Calculated properties

[r2SCAN+rVV10] bare α-MoO3(010), ligand transfer O* + GeF4 → O-GeF3* + F*, which hands F to a top Mo atom (originally bonded to 6 O), 1.29 nm² cell (remark: the slab may be too thin): d_F-Mo (new bond, product) = 1.98 angstrom, d_Ge-O (new bond, product) = 1.77 angstrom
[rev-vdW-DF2] SiHCl3* → SiHCl2* + Cl* on F-precovered, Si-terminated tetragonal WSi2(112) (14.5 F/nm²), surface cell area 1.24 nm² (remark: this method missed its lab check on clean surfaces' barriers; the layer has a lower arrangement that the search missed; the surface itself rearranges; counts from the reactant's rearranged layer; the top may be too high, as its layer is in a higher form than the reactant's; may include a further rebuilding of the surface; only an estimate, as no saddle converged; it binds differently on the clean surface): coverage-induced shift of the transition-state energy from its clean-surface value, both relative to the gas phase = 1.78 eV
[ωB97M-V//r2SCAN+rVV10] GaCl3 on Si(111) terminated by one H atom per surface Si atom, molecular adsorption, coverage 0.87 nm⁻² (remark: not checked against measurements; counts from the monomer, though the vapour can be largely dimers): adsorption energy, defined as E(adsorbate/surface) − E(surface) − E(free adsorbate) = -0.54 eV
[r2SCAN+rVV10//rev-vdW-DF2] reaction Al(dmap)I2* → AlI2* + dmap* on Al/Cu-terminated θ-CuAl2(101), dmap: 1-dimethylamino-2-propoxide (remark: this method puts whole depositions too far uphill): surface reaction energy ΔE, each adsorbate in its own cell = 0.19 eV